Calculations on the point defect Ru_Rh in Rh2Cu2Zn3 (R-3m) (with 25% ruthenium) with AM05 yield a density of states within about 0.4 eV of the Fermi level of 0.622 states/eV per atom.

Calculations on the point defect V_Al^{0} (12-fold site) in Ca2PdCuAl4 (Amm2) (32-atom supercell) with rev-vdW-DF2 yield a density of states within about 0.4 eV of the Fermi level of 0.442 states/eV per atom.

Calculations on the point defect V_Si^{0} (5-fold site) in Y2Pd4ZnSi3 (P-4m2) (30-atom supercell) with PBEsol yield a density of states within about 0.4 eV of the Fermi level of 0.526 states/eV per atom.

Calculations on the point defect In_Sn in Cu2Sn (P4/nmm) (sublattice concentration 1/8) with HISS yield a density of states within about 0.4 eV of the Fermi level of 0.244 states/eV per atom.